Computed values

DFT (r2SCAN) gives SrMg2In6 (Immm) a ΔEf of -0.25 eV/atom.